Ga2O3 with an amorphous structure, Ga atom (with a share of the trapped electrons; neighbours O at 1.90, 1.91, 1.93 and 2.21 Å; nearest metal Ga at 2.48 Å; 1.76 Å from the defect) at an O vacancy with one H 2.6 Å away (charge -1; as H on metal; the missing O was bonded to 4 Ga; the metals nearest to the vacant site are Ga at 1.5 Å, Ga at 1.8 Å, Ga at 2.3 Å, Ga at 2.3 Å and Ga at 3.3 Å) | LAK ΔSCF on r2SCAN geometries (remark: not checked against measurements; a learned potential made the glass; metals trap two of the electrons; without the cell's charged background, about 0.2 eV higher per unit of positive charge) | Ga 2p binding energy relative to the average for gallium in the defect-free film: -0.72 eV
amorphous Ga-Zn oxide (Ga:Zn = 5:1), Ga atom (bonded to 4 O; 3.83 Å from the defect) at an O vacancy with one H 2.4 Å away (charge -1; as H on metal; the missing O was bonded to 3 Ga; the metals nearest to the vacant site are Ga at 1.5 Å, Ga at 1.7 Å, Ga at 2.1 Å, Ga at 3.1 Å and Zn at 3.4 Å) | HSE06 on r2SCAN geometries (remark: such values missed their lab check; a learned potential made the glass; metals trap two of the electrons) | ⁷¹Ga quadrupolar coupling constant C_Q: -17.5 MHz